{"formula": "silicon", "case": "Ni at a substitutional site, -1 charge state, S = 1/2, symmetry close to Cs", "xc": "PBEsol on HSE06 geometries", "remark": "not the lowest state that a search found; the ground state is unsure", "total spin population on the Ni atoms [electrons]": 0.28, "total spin population on the Si atoms [electrons]": 0.71}